compound; symmetry; system; functional; remark; result
layered hexagonal (held flat) AlN with Zn on 16.7% of the cation sites and Zr on 16.7% of the cation sites; -; clamped to the wurtzite phase's (0001) plane at 0% biaxial strain, one quasi-random Al32Zn8Zr8N48 cell; LDA; not checked against measurements; total energy difference with respect to the wurtzite-phase film 282.8 meV per formula unit
surface reaction IrCl(CO)₃_ads → Ir(CO)₃_ads + Cl_ads on Ir(111) with 5.8 × 10¹⁴ cm⁻² of preadsorbed CO; -; in-plane cell area 1.03 nm²; r²SCAN+rVV10//rev-vdW-DF2; "the same calculation in rev-vdW-DF2 missed its lab check on clean surfaces' barriers; the layer rearranges into a higher form than its reference, and a lower one may exist"; "barrier height from the adsorbed reactant to the transition state 0.25 eV; saddle-point energy with respect to the gaseous reactant -2.84 eV; ΔΔE_TS (covered − clean, each vs. gas phase) 0.92 eV"
alpha-Al₂O₃; -; tantalum in an interstitial position (Taᵢ), charge -1, spin 1, about C1 symmetry, nucleus: O with 4 Al at 1.83 to 1.98 Å, 3.28 Å from the atom with the most spin; HSE06; "this charge is never the stable one; the ground state is unsure"; "¹⁷O principal hyperfine coupling constant (smallest in magnitude) -8.13 MHz; ¹⁷O A-tensor eigenvalue of intermediate magnitude -8.22 MHz; ¹⁷O HFC principal value Aii (greatest in magnitude) -12.7 MHz; core-polarization contribution to the ¹⁷O isotropic hyperfine coupling constant 0.88 MHz"
trigonal Ni₂Al₃; P-3m1; nickel vacancy migration, self-diffusion, rich conditions limited only by precipitation of the pure elements or spontaneous vacancies, not by secondary compounds; optB86b-vdW on r²SCAN geometries; "the same calculation in r2SCAN missed its lab check; the whole cell distorts, so it may depend on the cell's size; diffusion in real samples may be far faster"; "activation energy of diffusion with equilibrium vacancies, Ni-rich 4.32 eV; activation energy of diffusion with equilibrium vacancies, Al-rich 2.77 eV"
amorphous InGaO_x (In/Ga = 1/2); -; In atom (bonded to 6 O at 2.11 to 2.37 Å), defect-free quenched configuration #7; r²SCAN; "such values missed their lab check, which had only other elements; a learned potential made the glass"; "¹¹⁵In nuclear quadrupole coupling constant (C_Q) 252 MHz; quadrupole asymmetry parameter η 0.33"
amorphous InGaZnO_x (In/Ga/Zn molar ratio 2/3/1); -; nearest metal to an H on metal at interstitial H (charge -1); r²SCAN; "such values missed their lab check; a learned potential made the glass; some sites include a lasting rearrangement of the glass; most sites probably have a lower form"; "absolute ⁶⁷Zn C_Q (mean of 6 sites where that metal is Zn) 22.1 MHz; smallest absolute ⁶⁷Zn quadrupole coupling constant C_Q among 6 sites occupied by Zn 7.8 MHz; upper end of the range of ⁶⁷Zn C_Q magnitudes across 6 sites occupied by zinc 41.4 MHz; variability (1 SD) in the magnitude of the ⁶⁷Zn QCC (C_Q) across 6 Zn-occupied sites 12.6 MHz; mean abs(C_Q) of ⁶⁷Zn over 3 sites coordinated by 3 O and 1 H 26.1 MHz; mean abs(C_Q) of ⁶⁷Zn over 3 sites coordinated by 4 O and 1 H 18.0 MHz"
the aqueous cleavage of the Si-N bond of SiF3-N(SiH3)2 (a cluster model of silicon nitride) by HF2⁻; -; 4 further explicit waters, etchant at 1 mol/L, associative path; ωB97M-V/SMD//B3LYP-D4; this method missed its lab check; "Gibbs free energy of the reactant complex relative to the separated reactants at 25 °C 21.8 kJ/mol; ΔG of TS1 for Si-F bond formation at 25 °C with respect to the separate reactants 23.0 kJ/mol; relative free energy ΔG of the adduct IM1 at 25 °C (separated reactants taken as zero) -26.7 kJ/mol; G(TS2) − G(separated reactants) for the Si–F bond-forming and H-transfer step at 25 °C 2.1 kJ/mol; ΔG(IM2) relative to isolated reactants (adduct, T = 25 °C) -20.3 kJ/mol; free energy of the third transition state (2 hydrogen transfers) relative to the isolated reactants at 25 °C -7.9 kJ/mol"
AlAs; F-43m; interstitial H at the Al core of the 90° Shockley partial, Burgers vector 1/6⟨112⟩, line along ⟨110⟩, glide plane (111), core structure: glide set, with the double-period reconstruction, one defect per 16.1 Å of line; r²SCAN; -; "nearest-neighbor distance of H in bulk, q = -1 1.85 Å; net charge on the hydrogen atom from Löwdin population analysis, for the bulk defect with total charge -1 -0.24 e"
(2×1)-reconstructed Si₀.₅Ge₀.₅(100) surface with each dimer atom terminated by one chlorine atom; -; "etch step (*Ge)2SiCl2 + HCl(g) → (*Ge)SiCl3 + *GeH (HCl breaking the Si-Ge back bond; once the site has reacted with 1 HCl), at the Si atom initially bonded to two Cl (2.05, 2.07 Å) and two Ge (2.40, 2.41 Å), 2.41 Å bond cleaved, 1.22 nm² surface cell"; HSE06-D3(BJ)//r²SCAN+rVV10; "includes the strain of a crowded layer; its k-points omit Γ, so the gap may be too wide; one random arrangement of the alloy; other bonds change too"; calculated HOMO–LUMO gap of the thin slab at the transition state, including surface states 1.74 eV
hydroxylated bixbyite In₂O₃(111) surface with a bridging OH density of 3.4 nm⁻²; -; reaction OH* + N2H4 → NHNH2* + H2O (surface group's replacement), A = 1.78 nm² per surface cell; RPBE//r²SCAN+rVV10; "not checked against measurements; the barrier may be largely the molecule's release from another site"; "Ea (relative to the adsorbed state) 0.73 eV; ETS − E(separated reactants) 0.21 eV; Ea,rev (from adsorbed products) 0.37 eV; max(Ej − Ei) over all states i and later states j of the reaction path, including the desorbed state 0.73 eV"
5-layer stack of InSe in AbbA CaaC AbbA BccB CaaC stacking; -; stacking sequence read from the bottom up, capital letters denote anions; rev-vdW-DF2; not checked against measurements; "E_VBM − E_vac (top side) -5.593 eV; E_CBM − E_vac (top side) -5.070 eV"
β-Si₃N₄(0001) surface with 6.0 NH₂/nm² and 6.0 NH/nm²; -; reaction N-H* + As(NMe2)3 → N-As(NMe2)2* + HNMe2 (first ligand exchange), in-plane supercell area of 1.50 nm²; r²SCAN+rVV10; charges from the smooth valence density; "q_Bader(reacting H) at the TS 0.52 e; q_Bader(reacting As) at the TS 1.44 e"
surface reaction SiH₃N(CH₃)₂* → SiH₂N(CH₃)₂* + H* on CsCl-type RuSi (110), Ru/Si-terminated, carrying 12.3 F per nm² beforehand; -; in-plane cell area 0.97 nm²; r²SCAN+rVV10//rev-vdW-DF2; "the same calculation in rev-vdW-DF2 missed its lab check on clean surfaces' barriers; the surface itself rearranges; the layer rearranges into a lower form than its reference; an adsorbed state may be short-lived; it may split as it lands; the layer has a lower arrangement that the search missed; counts from the reactant's rearranged layer; may include a further rebuilding of the surface"; barrier height from the adsorbed reactant to the transition state 0.54 eV
gaseous GaHMe; -; name: hydrido(methyl)gallium; binary-encounter-Bethe (BEB) theory on G0W0 levels//ωB97X-D3(BJ); not checked against measurements; incident electron energy at maximum ionization cross section 68 eV
interstitial H near the SiO₂/4H-SiC interfaces on both polar faces (model 3); -; SiO₂/4H-SiC(0001) Si-face interface 1, 3.1 Å into the amorphous SiO₂, neighbours 1 O at q = +1 and 1 Si at q = -1; TASK; "one site in one model; a metastable level in HSE06; its rebonding leaves an atom further out short of a bond; the defect moves or rebonds away from this site; the same calculation in HSE06 missed its lab check"; 0/-1 trap level above the valence band edge of 4H-SiC 1.46 eV
homonuclear pair of neutral lutetium atoms in isolation; -; lowest state found, referenced to the free atoms; scalar-relativistic LDA; not checked against measurements; "interatomic potential at 0.4 Å 9594.5 eV; interatomic potential at 0.45 Å 6625.1 eV; interatomic potential at 0.5 Å 4699.0 eV; interatomic potential at 0.6 Å 2411.4 eV; interatomic potential at 0.7 Å 1293.4 eV; interatomic potential at 0.8 Å 727.1 eV"
reaction Ru(CH₃C(O)CHC(CH₂)O)(acac)2* → Ru(acac)2* + CH₃C(O)CHC(CH₂)O* on Ru(10-11); -; acac: acetylacetonate; RPBE//rev-vdW-DF2; "this method puts whole depositions too far uphill; close to its periodic image, so may depend on the cell's size"; reaction energy with each species adsorbed separately -0.28 eV
transition state of the gas-phase ligand exchange SiF4 + Si(CH3)3(N(CH3)2) → SiF3N(CH3)2 + SiF(CH3)3; -; singlet PES; ωB97X-D3(BJ); -; "r(Si–F) for the bond being formed 1.84 Å; Mayer bond order of the incipient Si···F bond 0.60"
Si-terminated PtSi(011) (axes b < a < c) with 10.1 F per nm² preadsorbed plus adsorbed atomic H; -; in-plane cell area 1.58 nm²; rev-vdW-DF2; "the surface itself rearranges; the layer rearranges into a lower form than its reference; the layer has a lower arrangement that the search missed; may include a further rebuilding of the surface"; shortest H-Pt distance (adsorbate H, surface Pt) 1.59 Å
wurtzite AlN; -; silicon–titanium complex (Si_Al–Ti_Al), charge +1, spin 1/2, about C1 symmetry, nucleus: Al with 4 N at 1.88 to 1.90 Å, 3.02 Å from the atom with the most spin; DD-PBE0 on HSE06 geometries; the sign means little, as η is near 1; aluminum-27 nuclear quadrupole coupling eQV_zz/h 2.56 MHz
amorphous InGaZnO_x (In/Ga/Zn molar ratio 3/2/1); -; "O atom (bonded to 2 In and 2 Ga; 3.59 Å from the defect) at an O vacancy (charge 0; the missing O was bonded to 1 In and 2 Ga; nearest metals In at 1.7 Å, Ga at 1.8 Å, Ga at 2.6 Å, Ga at 3.1 Å and In at 3.8 Å)"; HSE06 on r²SCAN geometries; "such values missed their lab check; a learned potential made the glass"; ¹⁷O quadrupole coupling constant (C_Q) 2.41 MHz
reaction Ni(CH2CHCH2)Cp(g) + 8 NH3(g) → Ni(s) + 8 HCN(g) + 13 H2(g); -; -; RPBE//rev-vdW-DF2; this method missed its lab check, putting depositions too far uphill; "electronic contribution to the reaction energy 14.97 eV; free energy change of the reaction at 200 °C, 1 bar of each gas 4.46 eV; free energy change of the reaction at 300 °C, 1 bar of each gas 2.88 eV; free energy change of the reaction at 400 °C, 1 bar of each gas 1.27 eV"
Pt2Si; I4/mmm; free-standing 1.29 nm thick (001) film, 9 atomic layers, both faces Si-terminated, 300 K, current along [010]; PBEsol + non-self-consistent spin-orbit coupling on rescaled r²SCAN geometries; not checked against measurements; "width-normalised ballistic conductance for a chemical potential shift of -0.2 eV 6.86 G₀/nm; width-normalised ballistic conductance for a chemical potential shift of -0.1 eV 6.38 G₀/nm; width-normalised ballistic conductance for a chemical potential shift of +0.1 eV 5.89 G₀/nm; width-normalised ballistic conductance for a chemical potential shift of +0.2 eV 6.06 G₀/nm"
2H-MoS₂; P6₃/mmc; fluorine–rhenium complex (F_S–Re_Mo), 2H polytype, at the measured lattice, charge 0, atom: Re with 5 S at 2.31 to 2.37 Å and 1 F at 2.94 Å, part of the defect; r²SCAN; -; Re Bader charge q (ground state) 0.86 e
amorphous Ga₂O₃; -; "O atom (bonded to 3 Ga; 3.64 Å from the defect) at interstitial H (charge +1; as a hydroxyl; nearest metals Ga at 2.4 Å, Ga at 2.5 Å, Ga at 2.5 Å, Ga at 2.6 Å and Ga at 3.0 Å)"; LAK on r²SCAN geometries; "such values missed their lab check; a learned potential made the glass"; ¹⁷O quadrupole coupling constant (C_Q) 5.15 MHz
amorphous InZnO_x (In/Zn = 1/5); -; O atom (neighbours Zn at 1.99 Å (which has 5 O), Zn at 2.00 Å (4 O), Zn at 2.01 Å (4 O), Zn at 2.03 Å (4 O)), quenched, defect-free, sample ID 3, 1 eV broadening applied, energy calibrant: measured ZnO peak; r²SCAN with a full core hole; "such values missed their lab check; a learned potential made the glass"; "E_onset (O K-edge, σ = 0.25 Mb) 532.08 eV; O K-edge XAS centroid (528–548 eV) 538.38 eV; location of the 1st of 3 maxima in the O K-edge absorption cross-section 536.7 eV; photon energy of O K-edge absorption peak 2 of 3 542.7 eV; position of the 3rd of 3 oxygen K-edge X-ray absorption peaks 544.9 eV"
cubic Nb₃Al; Pm-3n; suspended (100)-oriented film, 0.46 nm in thickness,, 3-atomic-layer slab, Al/Nb termination on both surfaces, T = 300 K, transport along the higher-conductivity in-plane <100> direction; r²SCAN; "not checked against measurements; magnetic here, unlike the bulk, perhaps spuriously; functionals differ widely on its moments"; "width-normalised ballistic conductance for a chemical potential shift of -0.2 eV 3.01 G₀/nm; width-normalised ballistic conductance for a chemical potential shift of -0.1 eV 3.14 G₀/nm; width-normalised ballistic conductance for a chemical potential shift of +0.1 eV 3.74 G₀/nm; width-normalised ballistic conductance for a chemical potential shift of +0.2 eV 3.95 G₀/nm"
an extra Ni atom in organosilicate glass (SiCOH) with one methyl group to three Si; -; charge 0, mean over cells; HSE06 on r²SCAN geometries; "not checked against measurements; the glass is a bond-switching model"; migration barrier over 10 Å from the lowest-energy site 1.20 eV
V_O + F near the interface of a-SiO₂ on a-InGaZnO₄ (model 2); -; d_int = 6.4 Å (in a-InGaZnO₄, from interface #2); r²SCAN; "one site in one model; includes a wider rearrangement of the stack; a lower structure may be missing; not checked against measurements"; F dissociation energy to interstitial F 7.0 Å into a-InGaZnO₄, EF at the VBM of a-InGaZnO₄ 1.12 eV
the third intermediate in the aqueous cleavage of the Ge-O bond of Ge(OH)3-OSiH3 (a cluster model of SiGe's oxide) by water; -; "4 further explicit waters, in pure water, associative path; at this point: adduct"; ωB97M-V/SMD//B3LYP-D4; -; "WBI(Ge–O_leaving) 0.33; intrinsic atomic orbital (IAO) charge on the Ge center 1.74 e; leaving-oxygen IAO charge -0.84 e"
Ga vacancy near the pseudomorphic Al₀.₅Ga₀.₅N/GaN(0001) interface; -; Al₀.₅Ga₀.₅N side of interface 2, which is the N-polar (000-1) face of GaN, 1.0 Å in, 4 N nearest neighbours; HSE06; "one site in one model; the defect moves or rebonds away from this site; this method missed its lab check"; Fermi-contact term A_iso for N-14, atom of highest spin density, q = +2 52.9 MHz
hexagonal Ti₂AlN; P6₃/mmc; MAX phase; r²SCAN; -; "Bader charge of N on the site beside 6 Ti -1.87 e; Bader charge of Ti on the site beside 3 N 1.33 e; net Bader charge of Al on the site with 6 Ti and 6 Al nearest neighbors -0.80 e"